Calculations on an O atom (neighbours In at 2.09 Å (which has 3 O), In at 2.20 Å (5 O), In at 2.30 Å (6 O); 3.23 Å from the defect) at an O vacancy (charge 0; the missing O was bonded to 3 In and 1 Ga; nearest metals In at 1.5 Å, In at 2.1 Å, In at 2.4 Å, Ga at 2.8 Å and In at 3.7 Å) in amorphous InGaZnO4 (cooled at 270 K/ps) (1 eV broadening, energy scale calibrated to ZnO's measured peak) with LAK with a full core hole on r²SCAN geometries (remark: such values missed their lab check; a learned potential made the glass) yield an onset of the O K-edge absorption (where the cross-section reaches 0.25 Mb) of 530.49 eV, a centroid of the O K-edge absorption (over 528 to 548 eV) of 537.86 eV, a peak energy of the O K-edge absorption (1st of 3 peaks) of 533.2 eV, a peak energy of the O K-edge absorption (2nd of 3 peaks) of 537.9 eV and a peak energy of the O K-edge absorption (3rd of 3 peaks) of 541.2 eV.

Calculations on an O atom (neighbours Ga at 1.87 Å (which has 4 O), Ga at 1.91 Å (6 O), In at 2.02 Å (4 O)) in amorphous 1:4:1 indium-gallium-zinc oxide (pristine, quenched model 6, 1 eV broadening, energies calibrated against the measured ZnO peak) with r²SCAN with a full core hole (remark: such values missed their lab check; a learned potential made the glass) yield an onset of the O K-edge absorption (where the cross-section reaches 0.25 Mb) of 531.70 eV, a centroid of the O K-edge absorption (over 528 to 548 eV) of 539.05 eV, a peak energy of the O K-edge absorption (1st of 5 peaks) of 535.3 eV, a peak energy of the O K-edge absorption (2nd of 5 peaks) of 536.8 eV, a peak energy of the O K-edge absorption (3rd of 5 peaks) of 538.0 eV and a peak energy of the O K-edge absorption (4th of 5 peaks) of 541.6 eV.